- Si(001)-(2×1):H, reaction SiH3(g) + H* → SiH4(g) (abstraction by a radical) at a surface Si atom, 2.36 nm² supercell: transition-state theory on rev-vdW-DF2//r2SCAN+rVV10 (remark: r2SCAN+rVV10 missed its lab check on barriers; a barrierless path may exist) log₁₀ of the rate of crossing the barrier from the gas, per free site, in s⁻¹, at p = 1 Torr and T = 400 °C 4.7, log₁₀ of the rate of crossing the barrier from the gas, per free site, in s⁻¹, at p = 1 Torr and T = 600 °C 4.5, log₁₀ of the rate of crossing the barrier from the gas, per free site, in s⁻¹, at p = 1 Torr and T = 800 °C 4.5, log₁₀ of the rate of crossing the barrier from the gas, per free site, in s⁻¹, at p = 1 Torr and T = 1000 °C 4.4